First-principles data

At the rev-vdW-DF2 level, the reaction AlH3(N(CH3)3)* → AlH2(N(CH3)3)* + H* on Al-terminated RuAl(100) precovered with 7.4 CO per nm² (in-plane cell area 1.07 nm²) (remark: this method missed its lab check on clean surfaces' barriers) shows an intrinsic activation energy of the surface step, from the adsorbed reactant of 1.12 eV, a TS energy vs. gas-phase reactant of -1.35 eV and a transition-state destabilisation relative to the clean surface, both energies referenced to the gas (positive = less stable) of -0.12 eV.
According to r2SCAN+rVV10//rev-vdW-DF2, the reaction Ni(tmeda)(CH3)Cl* → Ni(tmeda)Cl* + CH3* on Ni(111) (tmeda: tetramethylethylenediamine) (remark: the same calculation in rev-vdW-DF2 missed its lab check; the barrier may be far too high, as the path may not begin at the reactant's lowest pose; the saddle is mainly another motion than the bond's breaking; further bonds break past the saddle) has an intrinsic activation energy of the surface step, from the adsorbed reactant of 0.83 eV.
At the optB88-vdW//rev-vdW-DF2 level, cleavage of one Mo–N(CH3)2 bond in adsorbed Mo((CH3)3CN)2(N(CH3)2)2 to give Mo((CH3)3CN)2(N(CH3)2)* + N(CH3)2* on the Mo(110) slab precovered by 5.7 CH3 species per nm² (in-plane cell area 1.75 nm²) (remark: the same calculation in rev-vdW-DF2 missed its lab check on clean surfaces' barriers; the saddle has no imaginary mode on a rigid slab; getting through the layer probably has a higher barrier) shows an intrinsic activation energy of the surface step, from the adsorbed reactant of 0.58 eV and a TS energy vs. gas-phase reactant of -0.55 eV.
At the rev-vdW-DF2 level, N2H4* → NH2NH* + H*, Ru(10-15), 1.2 chd nm⁻² precoverage (1.69 nm² cell, chd: 1,3-cyclohexadiene) (remark: this method missed its lab check on clean surfaces' barriers) shows an intrinsic activation energy of the surface step, from the adsorbed reactant of 0.66 eV and a reverse barrier referenced to the products adsorbed separately of 1.46 eV.
According to r2SCAN+rVV10//rev-vdW-DF2, the reaction SiHCl3* → SiHCl2* + Cl* on Ni-terminated δ-Ni2Si(100) (axes b < a < c) precovered with 5.7 Cl per nm² (in-plane cell area 1.05 nm²) (remark: the same calculation in rev-vdW-DF2 missed its lab check on clean surfaces' barriers; the barrier may be too high, as the path starts above the reactants' lowest state) has an intrinsic activation energy of the surface step, from the adsorbed reactant of 0.90 eV, a TS energy vs. gas-phase reactant of -0.28 eV and a transition-state destabilisation relative to the clean surface, both energies referenced to the gas (positive = less stable) of 1.25 eV.
According to r2SCAN+rVV10//rev-vdW-DF2, the reaction IrO(hfac)* → Ir(hfac)* + O* on Ir(100) (hfac: hexafluoroacetylacetonate) (remark: the same calculation in rev-vdW-DF2 missed its lab check; the barrier may be far too high, as the path may not begin at the reactant's lowest pose) has an intrinsic activation energy of the surface step, from the adsorbed reactant of 0.69 eV.
At the optB88-vdW//rev-vdW-DF2 level, the reaction cyclo[CH(Si)CHCHCHCH]* → (Cp)* + Si* on Si/Ti-terminated Ti5Si3(0001) (remark: the same calculation in rev-vdW-DF2 missed its lab check; the program warned about an electronic state) shows an intrinsic activation energy of the surface step, from the adsorbed reactant of 0.05 eV.
At the rev-vdW-DF2 level, Rh(hfac)(CO)2(ads) → Rh(hfac)(CO)(ads) + CO(ads) on Rh(111) bearing 7.6 O atoms per square nanometre (1.57 nm² cell, hfac: hexafluoroacetylacetonate) (remark: this method missed its lab check on clean surfaces' barriers; the layer rearranges into a higher form than its reference, and a lower one may exist; the layer has a lower arrangement that the search missed; the search may have missed a lower arrangement of the layer) shows an intrinsic activation energy of the surface step, from the adsorbed reactant of 0.52 eV.
According to optB88-vdW//rev-vdW-DF2, Hf(NH3)I4* → Hf(NH2)(HI)I3* on Hf/N-terminated HfN(100) (remark: the same calculation in rev-vdW-DF2 missed its lab check) has an intrinsic activation energy of the surface step, from the adsorbed reactant of 1.57 eV.
At the RPBE//rev-vdW-DF2 level, the reaction cyclo[C(C)CHCHCHCH]* → CHCHC(C)CHCH* on Si-terminated HfSi(210) (axes b < c < a) shows an intrinsic activation energy of the surface step, from the adsorbed reactant of 1.65 eV.
According to r2SCAN+rVV10//rev-vdW-DF2, the reaction Ti(N(CH3)2)2Cl2* → Ti(N(CH3)2)2Cl* + Cl* on Si-terminated C54-TiSi2(111) precovered with 17.6 Ti per nm² (in-plane cell area 1.36 nm²) (remark: the same calculation in rev-vdW-DF2 missed its lab check on clean surfaces' barriers; the program warned about an electronic state; an adsorbed state may be short-lived; it may split as it lands) has an intrinsic activation energy of the surface step, from the adsorbed reactant of 0.20 eV.
According to optB88-vdW//rev-vdW-DF2, splitting of chemisorbed SiH2I2 into adsorbed SiHI2 and a hydrogen adatom on Si-terminated Mo5Si3(110) (remark: the same calculation in rev-vdW-DF2 missed its lab check; it probably has a faster way to split; further bonds break past the saddle) has an intrinsic activation energy of the surface step, from the adsorbed reactant of 0.89 eV and a TS energy vs. gas-phase reactant of -1.10 eV.